{"compound": "a-Co66Nb19Ni15", "method": "r2SCAN", "remark": "a learned potential made the glass", "gravimetric density [g/cc]": 8.927, "⟨CN⟩": 12.5, "bond length (mean) [Å]": 2.587, "energy of formation [eV per atom]": 0.0559}
{"compound": "melt-quenched amorphous 66.7SiO2-17.3P2O5-16Al2O3 (mol%)", "method": "r2SCAN+rVV10", "remark": "a learned potential made the glass", "gravimetric density [g/cc]": 2.339, "Young's modulus E [GPa]": 61.0, "average cation coordination number": 4.05, "bond length (mean) [Å]": 1.630, "energy of formation [eV per atom]": -2.83}
{"compound": "a-Fe83B11Si6", "method": "r2SCAN", "remark": "a learned potential made the glass", "gravimetric density [g/cc]": 7.295, "⟨CN⟩": 12.4, "bond length (mean) [Å]": 2.528, "energy of formation [eV per atom]": 0.0197}
{"compound": "melt-quenched amorphous Ge25Sb25Te26Se24", "method": "a learned potential", "specific mass [g/cc]": 5.364, "atom density [atoms/nm³]": 32.07, "⟨r⟩": 3.008}
{"compound": "a-Fe71B29", "method": "r2SCAN", "remark": "a learned potential made the glass", "gravimetric density [g/cc]": 7.178, "⟨CN⟩": 12.0, "bond length (mean) [Å]": 2.415, "energy of formation [eV per atom]": -0.0230}
{"compound": "melt-quenched amorphous 29.7Al2O3-31.9HfO2-15.2Sc2O3-23.2SiO2 (mol%)", "method": "r2SCAN+rVV10", "remark": "a learned potential made the glass", "gravimetric density [g/cc]": 4.712, "Young's modulus E [GPa]": 122, "average cation coordination number": 5.08, "bond length (mean) [Å]": 1.936, "energy of formation [eV per atom]": -3.40}
{"compound": "amorphous Si58Al33Sr9 oxide", "method": "r2SCAN+rVV10", "remark": "a learned potential made the glass", "gravimetric density [g/cc]": 2.728, "Young's modulus E [GPa]": 84.8, "average cation coordination number": 4.38, "bond length (mean) [Å]": 1.824, "energy of formation [eV per atom]": -3.09}
{"compound": "melt-quenched amorphous 76.5ZrO2-12.3La2O3-5.6Ta2O5-5.6Y2O3 (mol%)", "method": "r2SCAN+rVV10", "remark": "a learned potential made the glass", "gravimetric density [g/cc]": 5.917, "Young's modulus E [GPa]": 120, "average cation coordination number": 6.60, "bond length (mean) [Å]": 2.225, "energy of formation [eV per atom]": -3.66}
{"compound": "melt-quenched amorphous Sb26As25Se49", "method": "r2SCAN+rVV10", "remark": "a learned potential made the glass", "gravimetric density [g/cc]": 5.021, "Young's modulus E [GPa]": 20.5, "⟨CN⟩": 2.56, "bond length (mean) [Å]": 2.574, "energy of formation [eV per atom]": -0.0897}
{"compound": "amorphous Ge38S62", "method": "r2SCAN+rVV10", "remark": "a learned potential made the glass", "gravimetric density [g/cc]": 3.001, "Young's modulus E [GPa]": 22.5, "⟨CN⟩": 2.73, "bond length (mean) [Å]": 2.255, "energy of formation [eV per atom]": -0.266}
{"compound": "amorphous Co69P24Mo7", "method": "r2SCAN", "remark": "a learned potential made the glass", "gravimetric density [g/cc]": 8.110, "⟨CN⟩": 11.8, "bond length (mean) [Å]": 2.499, "energy of formation [eV per atom]": -0.145}
{"compound": "amorphous Sb38As7S55", "method": "r2SCAN+rVV10", "remark": "a learned potential made the glass", "gravimetric density [g/cc]": 4.150, "Young's modulus E [GPa]": 19.1, "⟨CN⟩": 2.52, "bond length (mean) [Å]": 2.502, "energy of formation [eV per atom]": -0.172}
{"compound": "melt-quenched amorphous 24.2Al2O3-33.5HfO2-32.3TiO2-9.9GeO2 (mol%)", "method": "r2SCAN+rVV10", "remark": "a learned potential made the glass", "gravimetric density [g/cc]": 5.479, "Young's modulus E [GPa]": 142, "average cation coordination number": 5.44, "bond length (mean) [Å]": 1.945, "energy of formation [eV per atom]": -3.26}
{"compound": "melt-quenched amorphous 56.1Al2O3-30.8Y2O3-13.1SiO2 (mol%)", "method": "r2SCAN+rVV10", "remark": "a learned potential made the glass", "gravimetric density [g/cc]": 3.850, "Young's modulus E [GPa]": 128, "average cation coordination number": 5.12, "bond length (mean) [Å]": 1.997, "energy of formation [eV per atom]": -3.43}
{"compound": "amorphous Hf92Si8 oxide", "method": "r2SCAN+rVV10", "remark": "a learned potential made the glass", "gravimetric density [g/cc]": 8.826, "Young's modulus E [GPa]": 145, "average cation coordination number": 6.14, "bond length (mean) [Å]": 2.077, "energy of formation [eV per atom]": -3.66}
{"compound": "melt-quenched amorphous 36.2Al2O3-36.2B2O3-27.6SiO2 (mol%)", "method": "r2SCAN+rVV10", "remark": "a learned potential made the glass", "gravimetric density [g/cc]": 2.370, "Young's modulus E [GPa]": 70.9, "average cation coordination number": 3.75, "bond length (mean) [Å]": 1.624, "energy of formation [eV per atom]": -2.85}
{"compound": "melt-quenched amorphous 50Al2O3-50Y2O3 (mol%)", "method": "r2SCAN+rVV10", "remark": "a learned potential made the glass", "gravimetric density [g/cc]": 4.256, "Young's modulus E [GPa]": 119, "average cation coordination number": 5.41, "bond length (mean) [Å]": 2.102, "energy of formation [eV per atom]": -3.54}
{"compound": "melt-quenched amorphous 70.3ZnO-21.6SnO2-8.1Ga2O3 (mol%)", "method": "r2SCAN+rVV10", "remark": "a learned potential made the glass", "gravimetric density [g/cc]": 5.815, "Young's modulus E [GPa]": 108, "average cation coordination number": 4.64, "bond length (mean) [Å]": 1.995, "energy of formation [eV per atom]": -1.68}
{"compound": "amorphous Fe64Si20B16", "method": "r2SCAN", "remark": "a learned potential made the glass", "gravimetric density [g/cc]": 6.635, "⟨CN⟩": 11.8, "bond length (mean) [Å]": 2.473, "energy of formation [eV per atom]": -0.0557}
{"compound": "melt-quenched amorphous 62.1ZrO2-30.3La2O3-7.6Al2O3 (mol%)", "method": "r2SCAN+rVV10", "remark": "a learned potential made the glass", "gravimetric density [g/cc]": 5.612, "Young's modulus E [GPa]": 106, "average cation coordination number": 6.38, "bond length (mean) [Å]": 2.285, "energy of formation [eV per atom]": -3.67}
{"compound": "a-Co76B19Ni5", "method": "r2SCAN", "remark": "a learned potential made the glass", "gravimetric density [g/cc]": 8.405, "⟨CN⟩": 12.2, "bond length (mean) [Å]": 2.402, "energy of formation [eV per atom]": 0.0429}
{"compound": "melt-quenched amorphous 71.1SiO2-12.7B2O3-7.8P2O5-8.4GeO2 (mol%)", "method": "r2SCAN+rVV10", "remark": "a learned potential made the glass", "gravimetric density [g/cc]": 2.332, "Young's modulus E [GPa]": 51.3, "average cation coordination number": 3.82, "bond length (mean) [Å]": 1.576, "energy of formation [eV per atom]": -2.70}
{"compound": "melt-quenched amorphous 48.9Al2O3-47.3SiO2-3.8P2O5 (mol%)", "method": "r2SCAN+rVV10", "remark": "a learned potential made the glass", "gravimetric density [g/cc]": 2.773, "Young's modulus E [GPa]": 110, "average cation coordination number": 4.26, "bond length (mean) [Å]": 1.736, "energy of formation [eV per atom]": -3.06}
{"compound": "melt-quenched amorphous 71.6HfO2-17.9ZrO2-5.3Al2O3-5.3SiO2 (mol%)", "method": "r2SCAN+rVV10", "remark": "a learned potential made the glass", "gravimetric density [g/cc]": 8.118, "Young's modulus E [GPa]": 150, "average cation coordination number": 6.22, "bond length (mean) [Å]": 2.081, "energy of formation [eV per atom]": -3.63}
{"compound": "melt-quenched amorphous 49.5La2O3-15.3Al2O3-15.3Ta2O5-19.8TiO2 (mol%)", "method": "r2SCAN+rVV10", "remark": "a learned potential made the glass", "gravimetric density [g/cc]": 6.111, "Young's modulus E [GPa]": 96.6, "average cation coordination number": 6.31, "bond length (mean) [Å]": 2.284, "energy of formation [eV per atom]": -3.55}
{"compound": "amorphous Si62Mg17Y11Al10 oxynitride with 20% N", "method": "r2SCAN+rVV10", "remark": "a learned potential made the glass", "gravimetric density [g/cc]": 3.052, "Young's modulus E [GPa]": 115, "average cation coordination number": 4.43, "bond length (mean) [Å]": 1.853, "energy of formation [eV per atom]": -2.68}
{"compound": "a-Co82Zr18", "method": "r2SCAN", "remark": "a learned potential made the glass", "gravimetric density [g/cc]": 8.361, "⟨CN⟩": 12.4, "bond length (mean) [Å]": 2.630, "energy of formation [eV per atom]": -0.0193}
{"compound": "amorphous Hf72Ba28 oxide", "method": "r2SCAN+rVV10", "remark": "a learned potential made the glass", "gravimetric density [g/cc]": 7.983, "Young's modulus E [GPa]": 101, "average cation coordination number": 6.52, "bond length (mean) [Å]": 2.330, "energy of formation [eV per atom]": -3.63}
{"compound": "melt-quenched amorphous Si0.78Y0.22O1.108N0.521", "method": "a learned potential", "specific mass [g/cc]": 3.214, "atom density [atoms/nm³]": 76.53, "average cation coordination number": 4.527}
{"compound": "amorphous In66Ge19Ga15 oxide", "method": "r2SCAN+rVV10", "remark": "a learned potential made the glass", "gravimetric density [g/cc]": 6.301, "Young's modulus E [GPa]": 107, "average cation coordination number": 5.32, "bond length (mean) [Å]": 2.067, "energy of formation [eV per atom]": -1.82}
{"compound": "melt-quenched amorphous 53.2ZnO-15.6In2O3-31.2SnO2 (mol%)", "method": "r2SCAN+rVV10", "remark": "a learned potential made the glass", "gravimetric density [g/cc]": 6.360, "Young's modulus E [GPa]": 104, "average cation coordination number": 5.06, "bond length (mean) [Å]": 2.063, "energy of formation [eV per atom]": -1.69}
{"compound": "melt-quenched amorphous Ge11Sb8Se81", "method": "r2SCAN+rVV10", "remark": "a learned potential made the glass", "gravimetric density [g/cc]": 4.436, "Young's modulus E [GPa]": 14.1, "⟨CN⟩": 2.31, "bond length (mean) [Å]": 2.426, "energy of formation [eV per atom]": -0.0665}